phonons alone in PBEsol, at 300 K gives BeIrCoTi (F-43m) a mean free path of electrons at 300 K of 61.6 nm.

r²SCAN gives Pt2CaGe2 (I4/mmm) a density of 10.08 g/cm³, an energy above competing phases of 69 meV/atom, a cohesive energy of 5.02 eV/atom and a states at Fermi level of 0.47 per eV per atom.

r²SCAN gives Bi2Rh2Cs (I4/mmm) a volume of 29.5 Å³/atom.

r²SCAN predicts that Mg5ScAl7Si5N18 (P1) has a largest longitudinal piezoelectric stress coefficient of 1.97 C/m², a largest longitudinal piezoelectric strain coefficient of 8.7 pC/N, a largest longitudinal piezoelectric voltage coefficient of 72.8 mV m/N, a largest piezoelectric shear coefficient of 10.2 pC/N, a hydrostatic piezoelectric coefficient of 2.0 pC/N and a largest coupling of a longitudinal thickness vibration of 11.4 %.